Computed values

With r2SCAN+U, we obtain for NaCrF6 [Pnma] a computed E_g (direct) of 0.97 eV.